r2SCAN meta-GGA run on tetragonal Ge8 Rh3 Ru3 in #82 finished: transport spin polarization (negative if minority spins dominate) = 0.0 %, minimum plasma frequency over all directions = 1.63 eV, maximum plasma frequency over all directions = 2.45 eV, resistivity–MFP product = 32.0 10⁻¹⁶ Ω m², ρλ along the best axis = 22.9 10⁻¹⁶ Ω m², highest ρλ among the transport axes = 40.0 10⁻¹⁶ Ω m²
r²SCAN+rVV10 run on hexagonal copper monotelluride (CuTe) in #194 finished: magnetic moment = 0.00 μ_B/atom
r2SCAN meta-GGA run on rhombohedral mercury(II) orthoborate (Hg3(BO3)2) in #167 finished: E_f = -1.42 eV/atom
HSE06 hybrid DFT run on tetragonal F3 Li1 Ra1 in #129 finished: calculated band gap E_g = 8.46 eV
phonons alone in PBEsol, at 300 K run on Y2TiSb3 in R-3m finished: electron MFP at 300 K = 6.4 nm
DFT (PBEsol) run on tetragonal Na1 P1 Zn1 in #129 finished: calculated smallest valence-to-conduction band separation at the same k-point = 0.86 eV
DFT (PBEsol) run on CrB-type ThPt finished: E_f = -1.15 eV/atom
r²SCAN+rVV10 run on orthorhombic Cu2 K1 S4 V1 in #40 finished: E_f = -0.95 eV/atom
a learned potential, on a structure that the potential relaxed and DFT didn't run on cubic H12 Y3 Zr1 in #202 finished: volume after relaxation with a machine-learning interatomic potential instead of DFT = 8.04 Å³/atom, formation energy from a machine-learning potential on its own relaxed structure without DFT relaxation = -0.535 eV/atom, MLP-predicted formation energy with respect to competing phases for a structure relaxed by the MLP only, without DFT = 92 meV atom⁻¹
r2SCAN meta-GGA run on orthorhombic As2 Ba4 Ge3 Li3 in #25 finished: intermediate plasma frequency ω_p normalized to the smallest ω_p = 6.3
r2SCAN meta-GGA run on Os2Be in I4/mmm finished: cell volume per atom = 11.9 Å³/atom
r²SCAN+rVV10 run on Ba3B2C4N4 in C2/m finished: density = 3.68 g/cm^3, energy relative to competing phases = 412 meV atom⁻¹, E_coh = 5.81 eV/atom
r²SCAN+rVV10 run on hexagonal P1 Ru1 Sc1 in #189 finished: E_f = -1.30 eV/atom
r²SCAN+D4 run on Si2CN2H2 in Aea2 finished: E_f = -0.72 eV/atom
HSE06 hybrid DFT run on monoclinic tin monosulfide (SnS) in #11 finished: calculated smallest valence-to-conduction band separation at the same k-point = 1.24 eV [measured: SnS (orthorhombic, Pnma): smallest direct gap 1.3 eV (approximate)]
r2SCAN meta-GGA run on hexagonal Au2 Ra1 in #191 finished: Allen-Dynes logarithmic average frequency ω_ln calculated with the r2SCAN functional = 6.0 meV, λ_ep⟨(ħω)²⟩ with the r²SCAN functional = 13 meV²